Calculated properties

Task: estimate the r2SCAN result for self-trapped holes (a peroxide at charge +2) in amorphous Ga-Zn oxide (Ga:Zn = 2:1) (relative to the perfect film, EF at the CBM) (remark: a learned potential made the glass; not checked against measurements, and a related check on crystals missed).
Answer: standard deviation over sites of the formation energy at the VBM, charge +2 0.32 eV

Q: What does r2SCAN give for Sb_Mg-doped MgZnO2 (Pmc21) at 12.5% site fraction, 2.6×10²¹ Sb/cm³ (ordered alloy, neutral dopant supercell, cell not relaxed after doping (undoped r2SCAN lattice), m site, no spin-orbit) (remark: not checked against measurements; the host is distorted throughout the cell; another form is close in energy, and other methods may prefer it)?
A: The calculated average energy of the next-to-lowest majority-spin dopant-induced band in the gap, from the valence band edge is 2.97 eV, the calculated E_min − E_VBM of the second-lowest majority-spin impurity band in the gap is 2.89 eV, the calculated top of the second-lowest majority-spin impurity band in the band gap, measured from the valence-band maximum is 3.05 eV, the occupancy of the second-lowest majority-spin band of impurity states in the forbidden gap is 100 %, the share on Sb of the second-lowest majority-spin impurity band in the gap is 50 % and the contribution of the neighbors of Sb to the second-lowest majority-spin impurity band in the gap is 29 %.

Task: estimate the HSE06 result for Al on Zr's site next to Ti on Hf's site in HfZrO4 in Pc (an ordered alloy, in its lowest form at each charge) (remark: the pair may not be bound; the supercell may bias an open shell's anisotropy; a doubtful electronic state; not checked against measurements).
Answer: (-2/-3) charge transition level above the VBM at +1.5% hydrostatic volume change 5.159 eV, defect level E(-2/-3) − Ev, (001) biaxial strain of -2% 5.358 eV, defect level E(-2/-3) − Ev, (001) biaxial strain of +2% 5.176 eV, Fermi level above EV at which the stable charge state changes between -2 and -3, at -1% strain under uniaxial stress along [100] 5.204 eV and Fermi level above EV at which the stable charge state changes between -2 and -3, at +1% strain under uniaxial stress along [100] 5.242 eV

Q: What does HSE06 give for Sb on Ge's site next to a vacancy of Ge in rutile GeO2 in P42/mnm (charge -2, spin 1/2, about C1 symmetry, nucleus: O with 2 Ge at 1.91 Å, with the most spin)?
A: The ¹⁷O HFC principal value Aii (lowest in magnitude) is 74.0 MHz, the oxygen-17 hyperfine interaction tensor eigenvalue with the middle absolute value is 78.2 MHz, the principal component of A(¹⁷O) with the largest absolute value is -322 MHz and the core correction A1c to the ¹⁷O Fermi-contact hyperfine coupling is 113 MHz.

Task: estimate the r2SCAN+rVV10//rev-vdW-DF2 result for the decomposition of SiH3N(CH3)2* to SiH2N(CH3)2* + H* over silicon-terminated CoSi2(111) with preadsorbed chlorine (9.0 atoms/nm²) (1.12 nm² surface supercell) (remark: the same calculation in rev-vdW-DF2 missed its lab check on clean surfaces' barriers; the surface itself rearranges; the layer rearranges into a higher form than its reference, and a lower one may exist; may include a further rebuilding of the surface).
Answer: ETS − EIS, with the adsorbed reactant as initial state 1.56 eV and apparent activation energy relative to the gas-phase reactant 1.14 eV

Q: What does rev-vdW-DF2 with spin-orbit coupling give for a bilayer of ZrSSe (S-Zr-Se from the bottom) in AbC AcB stacking (site order: bottom to top, uppercase = anion) (remark: not checked against measurements)?
A: The valence-band maximum (VBM) at Γ vs. vacuum above the slab is -5.857 eV, the VBM weight on layer 1 from the bottom is 58 %, the VBM weight on layer 2 from the bottom is 42 %, the CBM energy at the M point referenced to the top-surface vacuum level is -5.388 eV, the share of the CBM partial charge density in layer 1 from the bottom is 17 % and the share of the CBM partial charge density in layer 2 from the bottom is 83 %.

Task: estimate the HSE06 result for W substituting for Ga in ZB GaAs (charge +1, spin 1, about Td symmetry, nucleus: As with 4 Ga at 2.45 to 2.46 Å, 6.18 Å from the atom with the most spin, mean of 12 alike) (remark: the isotropic part lacks core polarization; in a test radical the isotropic part was over 25% off the all-electron value).
Answer: ⁷⁵As isotropic hyperfine coupling constant a_iso 2.61 MHz and ⁷⁵As dipolar hyperfine coupling A_dip (A∥ = A_iso + 2A_dip) 0.22 MHz

Q: What does PBEsol give for the band of the rock of CH3 bonded to O (4 modes per cell) at the reacting site after the step O-Hf(OMe)3* → O-HfH(OMe)2* + H2C=O (earlier: Hf(OMe)4 monomer binds at O-H and loses OMe as MeOH) on hydroxylated α-cristobalite SiO2(101) (single silanols, 4.9 OH/nm²) (1.6 nm² supercell) (remark: such values missed their lab check in r2SCAN+rVV10; another conformer than in r2SCAN+rVV10; the product may have lower forms)?
A: The harmonic vibrational frequency (intensity-weighted average) is 1131 cm⁻¹.